Simulation summary

With r²SCAN + Landauer transport, we obtain for the fcc-Ir(111)/bcc-W(110) (2 ML)/fcc-Ir(111) junction (lowest layer named first, shared in-plane supercell holding 15:14:15 surface cells, peak strain 1.8%, angle between close-packed rows across the lower interface 11°, across the upper 11°, metal on the two sides in twinned orientations) (remark: this method missed its lab check on sharp joins of pure metals; an idealized interface) a resistance-area product of 1.46 fΩ m², a mean electron reflection probability of 73.3 % and a Landauer G/A of 0.5027 ×10¹⁵ S/m². Calculations on the asymmetric Σ3 [1-10] tilt grain boundary with (55-4)/(-1-18) boundary planes in fcc Al with LAK + Landauer transport (remark: the same calculation in r2SCAN missed its lab check) yield a resistance-area product of 0.240 fΩ m², a R̄ (incident from (55-4) grain) of 23.4 %, a R̄ (incident from (-1-18) grain) of 26.8 % and a Landauer G/A of 1.048 ×10¹⁵ S/m². With r²SCAN + Landauer transport, we obtain for a junction of two bcc Mo(110) electrodes separated by C at 3.6 atoms per nm² (layers listed bottom to top, close-packed directions aligned) (remark: this method missed its lab check on sharp joins of pure metals; an idealized interface) a resistance-area product of 0.403 fΩ m², a mean electron reflection probability of 31.8 % and a Landauer G/A of 0.7894 ×10¹⁵ S/m². With LAK + Landauer transport, we obtain for the CsCl-type RhAl(110)/8 Cl atoms per nm²/CsCl-type RhAl(110) junction (layers listed bottom to top, close-packed directions aligned) (remark: the same calculation in r2SCAN missed its lab check on sharp joins of pure metals; an idealized interface) a resistance-area product of 19.7 fΩ m², a mean electron reflection probability of 88.8 % and a Landauer G/A of 0.04506 ×10¹⁵ S/m². Calculations on the asymmetric 48.2° grain boundary (5 -7 1)/(-1 -1 1) (Σ15) in fcc Ir with r²SCAN + Landauer transport (remark: this method missed its lab check) yield a resistance-area product of 0.601 fΩ m², a R̄ (incident from (5 -7 1) grain) of 55.6 %, a R̄ (incident from (-1 -1 1) grain) of 52.5 % and a Landauer G/A of 0.8989 ×10¹⁵ S/m². Calculations on the Σ29 (730)[001] symmetric tilt grain boundary in fcc Cu with PBEsol + Landauer transport (remark: the same calculation in r2SCAN missed its lab check) yield a resistance-area product of 0.148 fΩ m², a mean electron reflection probability of 14.6 % and a Landauer G/A of 0.9867 ×10¹⁵ S/m². With PBEsol + Landauer transport, we obtain for the fault with a rigid-body translation of about [0.63 -0.63 0.5] originating from a 1/2[1 -1 1] antiphase domain boundary on (1 1 0) in CsCl-structure RuAl (remark: the same calculation in r2SCAN missed its lab check on pure metals' clean boundaries; it slid to another displacement vector as it relaxed) a resistance-area product of 1.57 fΩ m², a mean electron reflection probability of 68.2 % and a Landauer G/A of 0.4347 ×10¹⁵ S/m². Calculations on the asymmetric 40.5° grain boundary (5 -14 3)/(-5 -13 6) (Σ23) in fluorite CoSi2 with LAK + Landauer transport (remark: the same calculation in r2SCAN missed its lab check on pure metals' clean boundaries; a lower structure may exist; may depend on the cell's size) yield a resistance-area product of 2.49 fΩ m², a R̄ (incident from (5 -14 3) grain) of 66.3 %, a R̄ (incident from (-5 -13 6) grain) of 66.8 % and a Landauer G/A of 0.2667 ×10¹⁵ S/m². Calculations on the Al-terminated θ-CuAl2(110) / Si-terminated fluorite CoSi2(111) junction (listed bottom to top, common cell with 4:7 surface unit cells, peak strain 1.8%, successive crystals' close-packed directions rotated 9°) with LAK + Landauer transport (remark: the same calculation in r2SCAN missed its lab check on sharp joins of pure metals; an idealized interface; may not be converged; a lower structure may exist) yield a resistance-area product of 2.16 fΩ m², an average reflection probability for electrons incident from the lower CuAl$_2$ of 66.3 %, a mean backscattering probability for electrons from the upper CoSi$_2$ of 63.6 % and a Landauer G/A of 0.3003 ×10¹⁵ S/m². With LAK + Landauer transport, we obtain for the MnP-type NiSi(010)/7 B atoms per nm²/MnP-type NiSi(010) junction (layers listed bottom to top, close-packed directions aligned) (remark: the same calculation in r2SCAN missed its lab check on sharp joins of pure metals; an idealized interface) a resistance-area product of 1.62 fΩ m², a mean electron reflection probability of 47.4 % and a Landauer G/A of 0.2916 ×10¹⁵ S/m². With r²SCAN + Landauer transport, we obtain for the C54 TiSi2(001) / one sheet of h-BN / C54 TiSi2(001) junction (listed from the bottom up, matched at 1:4:1 surface cells, strained by up to 2.8%, each crystal's close-packed rows turned from the last one's by 29° then 29°, with a the shortest axis and c the longest, taking the sheet's zigzag rows) (remark: this method missed its lab check on sharp joins of pure metals; an idealized interface) a resistance-area product of 7.71 fΩ m², a mean electron reflection probability of 79.6 % and a Landauer G/A of 0.1032 ×10¹⁵ S/m². Calculations on the W/W$_2$B/W sandwich with bcc (110) leads and ~10 Å of melt-quenched W$_2$B (most stable of 3 small samples, stacking sequence given bottom to top, close-packed rows aligned) with LAK + Landauer transport (remark: the same calculation in r2SCAN missed its lab check on sharp joins of pure metals; a learned potential made the glass; the film has reacted with the leads) yield a resistance-area product of 3.32 fΩ m², a mean electron reflection probability of 69.9 % and a Landauer G/A of 0.2108 ×10¹⁵ S/m². With PBEsol + Landauer transport, we obtain for the asymmetric 54.0° grain boundary (-2 -11 8)/(-4 -1 2) (Σ63) in L12 Al3Sc (remark: the same calculation in r2SCAN missed its lab check on pure metals' clean boundaries) a resistance-area product of 1.90 fΩ m², a R̄ (incident from (-2 -11 8) grain) of 51.7 %, a R̄ (incident from (-4 -1 2) grain) of 52.3 % and a Landauer G/A of 0.2732 ×10¹⁵ S/m². With LDA + Landauer transport, we obtain for the bcc Mo(110) / D022 Al3V(112) junction (listed bottom to top, common cell with 11:3 surface unit cells, peak strain 0.7%, successive crystals' close-packed directions rotated 18°) (remark: the same calculation in r2SCAN missed its lab check on sharp joins of pure metals; an idealized interface; sensitive to the cell, as the crystal has few channels; its magnetic state is unsure) a resistance-area product of 8.79 fΩ m², a 1 − T̄ for electrons incident from the lower Mo (T̄ = mean transmission probability) of 94.0 %, a mean backscattering probability for electrons from the upper Al$_3$V of 33.8 % and a Landauer G/A of 0.07270 ×10¹⁵ S/m². Calculations on the a fault with a vector of about [0.7 -0.7 0.5], which began as the antiphase boundary on (1 1 0) with displacement vector 1/2[1 -1 1] in CsCl-type NiAl with r²SCAN + Landauer transport (remark: this method missed its lab check on pure metals' clean boundaries; it slid to another displacement vector as it relaxed) yield a resistance-area product of 0.368 fΩ m², a mean electron reflection probability of 27.4 % and a Landauer G/A of 0.7463 ×10¹⁵ S/m². With LAK + Landauer transport, we obtain for N-terminated B1 TiN(111) in contact with fcc aluminum (111) (stacking listed from the bottom, up to 3% strain, close-packed rows aligned) (remark: the same calculation in r2SCAN missed its lab check on sharp joins of pure metals; an idealized interface) a resistance-area product of 1.99 fΩ m², an average reflection probability for electrons incident from the lower TiN of 72.3 %, a mean reflection coefficient for electrons arriving from the top Al layer of 71.7 % and a Landauer G/A of 0.3619 ×10¹⁵ S/m². Calculations on the all-(111) fcc Ir/rock-salt TaN/fcc Ir junction with 11 atomic planes of Ta-terminated TaN (lowest layer named first, shared in-plane supercell holding 4:3:4 surface cells, peak strain 0.7%, angle between close-packed rows across the lower interface 30°, across the upper 30°, metal on the two sides in twinned orientations) with PBEsol + spin-orbit coupling + Landauer transport (remark: the same calculation in r2SCAN missed its lab check on sharp joins of pure metals; an idealized interface) yield a resistance-area product of 1.75 fΩ m², a mean electron reflection probability of 76.2 % and a Landauer G/A of 0.4356 ×10¹⁵ S/m². Calculations on the Mo/Ta$_2$N/Mo sandwich with bcc (110) leads and ~10 Å of melt-quenched Ta$_2$N (3-sample average of small cells, stacking order bottom to top, parallel close-packed rows) with r²SCAN + Landauer transport (remark: this method missed its lab check on sharp joins of pure metals; a learned potential made the glass; the film has reacted with the leads) yield a resistance-area product of 3.14 fΩ m². With r²SCAN + Landauer transport, we obtain for the Σ51 (551)[1-10] symmetric tilt grain boundary in fcc Rh (remark: this method missed its lab check) a resistance-area product of 0.412 fΩ m², a mean electron reflection probability of 48.7 % and a Landauer G/A of 1.182 ×10¹⁵ S/m². Calculations on the bcc Mo(110) / 45.5 O atoms per nm² / hcp Ru(0001) junction (listed bottom to top, common cell with 14:15 surface unit cells, peak strain 1.4%, successive crystals' close-packed directions rotated 11°) with LDA + Landauer transport (remark: the same calculation in r2SCAN missed its lab check on sharp joins of pure metals; an idealized interface; its magnetic state is unsure; a lower structure may exist) yield a resistance-area product of 6.37 fΩ m², a 1 − T̄ for electrons incident from the lower Mo (T̄ = mean transmission probability) of 88.6 %, a mean reflection coefficient for electrons arriving from the top Ru layer of 91.5 % and a Landauer G/A of 0.1413 ×10¹⁵ S/m². With PBEsol + spin-orbit coupling + Landauer transport, we obtain for a junction of two bcc W(001) electrodes separated by Cl at 8.3 atoms per nm² (layers listed bottom to top, close-packed directions aligned) (remark: the same calculation in r2SCAN missed its lab check on sharp joins of pure metals; an idealized interface) a resistance-area product of 1.98 fΩ m², a mean electron reflection probability of 61.9 % and a Landauer G/A of 0.3126 ×10¹⁵ S/m².